Computed values

ordered Mg$_{0.2}$Hg$_{0.4}$Zn$_{0.4}$Te [R3m], R3m site ordering, fraction of unlike pairs = 21% | PBEsol | E$_{form}$: -0.35 eV/atom
Ga7AlAs2Sb6 [Pm] | PBEsol | E$_{form}$: -0.15 eV/atom
MoO2 [Pa-3] | r2SCAN | E$_{form}$: -1.97 eV/atom [measured: MoO2 (P21/c): formation enthalpy -585.2 kJ/mol]
Hf$_2$AgCuK$_2$S$_6$ [Amm2] | SCAN (remark: doubtful: it includes the strain energy of another functional's geometry) | E$_{form}$: -1.41 eV/atom
Co$_2$Ru$_4$NbMo [Pmm2] | SevenNet-0 (machine-learned potential) | E$_{form}$: -0.04 eV/atom
Cs2UBr6 [Fm-3m] | HSE06 | E$_{form}$: -1.87 eV/atom
MnPd3Ni12 [P4/mmm] | HSE06 (remark: doubtful: it includes the strain energy of another functional's geometry) | E$_{form}$: -0.13 eV/atom
RhFeP2 [P21/m] | r2SCAN (remark: doubtful: it includes the strain energy of another functional's geometry) | E$_{form}$: -0.57 eV/atom